First-principles data

crystal; case; theory; remark; result
monoclinic Ga2O3; carbon-on-oxygen substitution (CO), O site type: 3 × Ga at mean 1.91 Å, spin polarization 1 μB at q = +3 and 0 μB at q = +2, metastable minimum used for q = +2; HSE06; "it has rearranged away from the named sites; one charge is never the lowest (negative U); such energies were too low in their lab check"; "vertical emission energy for radiative electron capture at charge state +3 0.06 eV; vertical excitation energy from the defect level to the CBM, initial charge state +2 3.27 eV"
4H-SiC; arsenic-vacancy pair (AsSi–VC), hexagonal-site C plus hexagonal-site Si, spin moment 0 μB at q = +1, 1 μB at q = 0; DD-r2SCAN; such values missed their lab check; "vertical emission energy for radiative electron capture at charge state +1 0.76 eV; vertical excitation energy from the defect level to the CBM, initial charge state 0 1.93 eV; Eem^vert (h⁺ capture, initial q = 0) 1.58 eV; vertical optical transition energy for hole ionization at q = +1 2.74 eV"